Simulation summary

Crystal; System; Method; Remark; F passivation (binding) energy vs. interstitial F at 4.9 Å depth in amorphous Al2O3, E_F − E_V = 0 in In0.5Ga0.5As, positive if bound [eV]; Fluorine binding energy relative to the interstitial 4.9 Å inside amorphous Al2O3, with the Fermi level at the middle of the In0.5Ga0.5As band gap (positive if bound) [eV]; Binding energy of F relative to an interstitial F 4.9 Å into the amorphous Al2O3, E_F at the conduction-band minimum of In0.5Ga0.5As (positive = bound) [eV]
O vacancy with added F near the Al2O3/As-terminated In0.5Ga0.5As(001) interface; 2.8 Å into amorphous Al2O3 from interface 1, the upper As-terminated In0.5Ga0.5As(001) face against Al2O3; r2SCAN meta-GGA; "one site in one model; not checked against measurements"; 1.74; 1.55; 1.36